| Formula | Space group | Case | Theory | Remark | Total magnetic moment per atom [Bohr magnetons per atom] | measured |
|---|---|---|---|---|---|---|
| Mn3Cu3HgAl5 | P4mm | - | PBE | - | 0.56 | - |
| Cd1 Co1 O2 | P-4m2 | uniaxially strained by -0.5% along [110] | PBE | - | 0.00 | - |
| MnSe (manganese selenide) | R-3m | under biaxial strain of +2% in the (11-20) plane | HSEsol | - | 0.00 | - |
| Ba1 Co1 Cu1 O5 Y1 | P4mm | +3% strain along the [100] axis, no transverse cell relaxation | PBE | - | 0.27 | - |
| Fe3 O4 Tl1 | I4/m | - | PBE+U | - | 0.00 | - |
| Cr2 I2 O1 Se1 | Pmm2 | - | rev-vdW-DF2 | - | 1.00 | - |
| Ag1 Cr1 S1 Se1 | R3m | P = 6 GPa | PBEsol | - | 0.75 | - |
| Ba3FeN3 | P63/m | - | PBEsol | - | 0.00 | - |
| L12 Ni3Pt | Pm-3m | - | r2SCAN | - | 0.68 | saturation moment per atom 0.415 μB (Cu3Au type, 0 K, ordered state) |
| K2 Li4 Mn2 O5 | P2<sub>1</sub>/c | - | r2SCAN | - | 0.00 | - |
| Mo1 Nb1 O8 V2 | Cmmm | - | PBEsol | - | 0.30 | - |
| Bi1 Fe2 O6 Ti1 | R3 | uniaxially strained by -1.5% along [11-20] | PBE | doubtful: the cells may differ in a second way, such as a distortion that only some of them made, so their differences needn't come from the stated change | 0.04 | - |